Simulation summary

* bare (110) face of tungsten, MoO2Cl2 adsorbed on a full inhibitor layer of aniline (bound by aniline → C6H6N* + ½ H2; 2.0 per nm²), less one molecule per cell,, in-plane cell area 1.48 nm², pressure of the gas 10 Pa: transition-state theory on rev-vdW-DF2//r2SCAN+rVV10 (remark: not checked against measurements; with estimated vibrations) log10 of the equilibrium fractional coverage by the intact molecule, ignoring reactions (400 °C) 0.0
* bare (0001) face of ruthenium, bis(2,4-dimethylpentadienyl)ruthenium adsorbed on a full inhibitor layer of bis(dimethylamino)dimethylsilane (bound by SiMe2(NMe2)2 → SiC6H17N2* + ½ H2; 1.9 per nm²), in-plane cell area 1.57 nm², pressure of the gas 10 Pa: transition-state theory on r2SCAN+rVV10 (remark: not checked against measurements; with estimated vibrations) log10 of the equilibrium fractional coverage by the intact molecule, ignoring reactions (250 °C) -8.2
* bare Cu(111), bis(ethylcyclopentadienyl)ruthenium adsorbed on a full inhibitor layer of 1-octanethiol (bound by OctSH → C8H17S* + ½ H2; 6.1 per nm²), less one molecule per cell,, 1.48 nm² cell, gas at 10 Pa: transition-state theory on r2SCAN+rVV10 (remark: not checked against measurements; with estimated vibrations) log10 of the equilibrium fractional coverage by the intact molecule, ignoring reactions (250 °C) -9.0
* bare (0001) face of cobalt, bis(cyclopentadienyl)cobalt adsorbed on a full inhibitor layer of (dimethylamino)trimethylsilane (bound by SiMe3(NMe2) → SiC5H14N* + ½ H2; 2.0 per nm²), in-plane cell area 1.47 nm², pressure of the gas 10 Pa: transition-state theory on rev-vdW-DF2//r2SCAN+rVV10 (remark: not checked against measurements; its electronic state is in doubt; with estimated vibrations) log10 of the equilibrium fractional coverage by the intact molecule, ignoring reactions (250 °C) -7.1
* a-HfO₂ with an OH site density of 6.7 sites/nm², (cyclopentadienyl)tris(dimethylamido)hafnium adsorbed on a full inhibitor layer of CF3COOH (bound by CF3COOH + OH* → C2O2F3* + H2O; 4.2 per nm²), in-plane cell area 1.19 nm², pressure of the gas 10 Pa: transition-state theory on r2SCAN+rVV10 (remark: not checked against measurements; one patch of a glass that a learned potential made; with estimated vibrations) log10 of the equilibrium fractional coverage by the intact molecule, ignoring reactions (250 °C) -8.8
* bare (100) face of TiN, H2O adsorbed on a full inhibitor layer of acetic acid (bound by AcOH → C2H3O2* + ½ H2; 5.6 per nm²), in-plane cell area 1.78 nm², pressure of the gas 10 Pa: transition-state theory on r2SCAN+rVV10 (remark: this method missed its lab check on layers' densities and losses) log10 of the equilibrium fractional coverage by the intact molecule, ignoring reactions (250 °C) -4.9
* a-SiO₂ with an OH site density of 4.1 sites/nm², (cyclopentadienyl)trimethoxohafnium adsorbed on a full inhibitor layer of acetic acid (bound by AcOH + OH* → C2H3O2* + H2O; 3.4 per nm²), in-plane cell area 1.45 nm², pressure of the gas 10 Pa: transition-state theory on optB88-vdW//r2SCAN+rVV10 (remark: not checked against measurements; one patch of a glass that a learned potential made; the slab has a lower form; with estimated vibrations) log10 of the equilibrium fractional coverage by the intact molecule, ignoring reactions (250 °C) -9.8
* NH₂/NH-terminated amorphous Si₃N₄ (4.3 NH₂/nm², 4.3 NH/nm²), (2,4-dimethylpentadienyl)(ethylcyclopentadienyl)ruthenium adsorbed on a full inhibitor layer of butanal (bound by butanal → C4H8O*; 0.9 per nm²), in-plane cell area 1.16 nm², pressure of the gas 10 Pa: transition-state theory on optB88-vdW//r2SCAN+rVV10 (remark: not checked against measurements; crowded by its periodic images; one patch of a glass that a learned potential made; the slab has a lower form; with estimated vibrations) log10 of the equilibrium fractional coverage by the intact molecule, ignoring reactions (250 °C) -3.4
* a-MoO₃ surface (4.1 OH nm⁻²) representing the native oxide of molybdenum, bis(dimethylamino)dimethylsilane adsorbed, in-plane cell area 1.46 nm², pressure of the gas 10 Pa: transition-state theory on HSE06-D3(BJ)//r2SCAN+rVV10 (remark: not checked against measurements; an electron probably moves on adsorption; one patch of a glass that a learned potential made; the adsorbed molecule is an ion) log10 of the equilibrium fractional coverage by the intact molecule, ignoring reactions (250 °C) -6.1
* hydrogen-terminated 4H-SiC(0001) surface with one H bonded to each topmost Si, Mo(CO)6 adsorbed, in-plane cell area 0.98 nm², pressure of the gas 10 Pa: transition-state theory on rev-vdW-DF2//r2SCAN+rVV10 (remark: not checked against measurements; on the hexagonally stacked one of this polytype's two terraces) log10 of the equilibrium fractional coverage by the intact molecule, ignoring reactions (250 °C) -10.7
* a-Al₂O₃ with an OH site density of 7.2 sites/nm², dimethylbis(methylcyclopentadienyl)hafnium adsorbed, in-plane cell area 2.22 nm², pressure of the gas 10 Pa: transition-state theory on HSE06-D3(BJ)//r2SCAN+rVV10 (remark: not checked against measurements; includes a surface proton's move; one patch of a glass that a learned potential made; the slab has a lower form) log10 of the equilibrium fractional coverage by the intact molecule, ignoring reactions (250 °C) -3.2
* a-TiO₂ with an OH site density of 4.1 sites/nm², tetrakis(dimethylamido)hafnium adsorbed on a full inhibitor layer of (dimethylamino)trimethylsilane (bound by SiMe3(NMe2) + H* → SiC3H9* + C2H7N; 3.4 per nm²), less one molecule per cell,, in-plane cell area 1.46 nm², pressure of the gas 10 Pa: transition-state theory on optB88-vdW//r2SCAN+rVV10 (remark: not checked against measurements; one patch of a glass that a learned potential made; with estimated vibrations) log10 of the equilibrium fractional coverage by the intact molecule, ignoring reactions (250 °C) -4.9